First-principles data

- MoV₁₀ (001) surface [C2/m], 16.8 Å film: r²SCAN+SOC electronic density of states near the Fermi level (within about 0.2 eV) 1.450 states/eV per atom
- Cu₂HfP₂ (101̄1) surface [P3̄m1], 8.6 Å film: PBEsol electronic density of states near the Fermi level (within about 0.2 eV) 0.423 states/eV per atom
- Mo6Ag [Fmmm]: HSE12s electronic density of states near the Fermi level (within about 0.2 eV) 0.485 states/eV per atom
- NbCoNiAl [F-43m], (110) surface, 10.4 Å film: HSE06 electronic density of states near the Fermi level (within about 0.2 eV) 0.319 states/eV per atom, spin polarization ratio near the Fermi energy 55.92 %, maximum site-projected spin moment 1.766 μB
- CuPt (110) surface [Pmc2₁], 7.9 Å film: HSE06 electronic density of states near the Fermi level (within about 0.2 eV) 0.477 states/eV per atom
- BaPd4B [Pnma], (001) surface, 6.0 Å film: HSE06 electronic density of states near the Fermi level (within about 0.2 eV) 0.254 states/eV per atom
- Co₂YZn (112̄0) surface [R3m], 6.0 Å film: r2SCAN electronic density of states near the Fermi level (within about 0.2 eV) 0.684 states/eV per atom, spin polarization ratio near the Fermi energy -36.29 %, maximum site-projected spin moment 1.722 μB
- MoS₄V [C2/m], 2D sheet, 2 layers: r²SCAN+D3(BJ) electronic density of states near the Fermi level (within about 0.2 eV) 0.470 states/eV per atom